Formula & Case & Theory & Remark & Mean nearest-neighbor distance of Ce [Å] & Shortest nearest-neighbor distance of Ce [Å] & Longest nearest-neighbor distance of Ce [Å] & Displacement of Ce from the lattice site [Å] & Mean nearest-neighbor distance of the replaced atom in the undoped host [Å] \\
\hline
R3m InGaZnO$_{4}$ with 11.1% of the Ga atoms replaced by Ce (1.4×10²¹ cm⁻³) & crystal with Ga and Zn in separate layers, periodic array of neutral dopants, at the undoped r2SCAN lattice, site symmetry m & DFT (r2SCAN) & not checked against measurements; the cell's shape limits the site symmetry & 2.195 & 2.174 & 2.225 & 0.08 & 1.932 \\
SnO2 (P42/mnm) with Ce on 6.25% of the Sn sites (1.7×10²¹ cm⁻³) & periodic array of neutral dopants, at the undoped r2SCAN lattice, site symmetry mmm & DFT (r2SCAN) & not checked against measurements & 2.199 & 2.182 & 2.208 & 0.00 & 2.064 \\